Formula & Space group & Method & Result \\
\hline
C12H6N2O4Pb & Pmn21 & r2SCAN+rVV10 and r2SCAN & largest longitudinal e 0.13 C/m²; largest longitudinal d 5.6 pC/N; largest shear d 14.2 pC/N; size of hydrostatic d 8.6 pC/N; largest longitudinal g 94.1 mV m/N; largest thickness coupling k2 0.8 % \\
cubic CdO2 & Pa-3 & r2SCAN with spin–orbit coupling & undoped carriers of each sign (900 K) 5.1e+15 per cm³ \\
Y$_2$Cu$_2$In & P4/mbm & r²SCAN & resistivity at 300 K 43.0 μΩ cm \\
SrLaFeRuO6 & Pc & r2SCAN+U and HSE06 & strongest infrared line 560 cm-1; strongest infrared line's intensity 1515 km/mol; total infrared intensity 13297 km/mol; highest polar longitudinal frequency 741 cm-1 \\